| crystal | system | theory | remark | second-lowest minority-spin Mn d conduction-band level, mean energy above the VBM [eV] | E<sub>bottom</sub> of the second-lowest minority-spin Mn d level in the CB measured from the VBM [eV] | top of the second-lowest minority-spin Mn d level in the conduction band above the valence band edge [eV] | filling of the second-lowest minority-spin Mn d level in the conduction band [%] | percentage of the second-lowest minority-spin Mn d level in the conduction band localized on Mn [%] |
|---|---|---|---|---|---|---|---|---|
| 4H-SiC (P63mc) with Mn on 1.56% of the Si sites (7.6×10²⁰ cm⁻³) | periodic array of neutral dopants, site beside 4 C (quasi-cubic), at the undoped r2SCAN lattice, site symmetry 3m, no spin-orbit coupling | TASK on r2SCAN geometries | not checked against measurements; another form is close in energy, and other methods may prefer it | 3.99 | 3.78 | 4.28 | 0.0 | 41 |